{"compound": "Hg2Ge2AsP3", "space_group": "C2", "method": "r²SCAN+rVV10", "ρ [g/cm³]": 6.50, "formation energy with respect to competing phases [meV per atom]": 23, "cohesive energy E_c [eV/atom]": 2.91}
{"compound": "V2DyK3O8", "space_group": "P-3m1", "method": "r²SCAN", "ρ [g/cm³]": 3.71, "formation energy with respect to competing phases [meV per atom]": 6}
{"compound": "ZnCa4Se5", "space_group": "R3m", "method": "r²SCAN+rVV10", "ρ [g/cm³]": 3.21, "formation energy with respect to competing phases [meV per atom]": 345, "cohesive energy E_c [eV/atom]": 4.10}
{"compound": "rock-salt magnesium sulphide", "method": "r²SCAN+rVV10", "ρ [g/cm³]": 2.69, "formation energy with respect to competing phases [meV per atom]": -847, "cohesive energy E_c [eV/atom]": 4.14, "measured": "density 2.7 g/cm³, cohesive energy 4 eV per atom (from formation heats)"}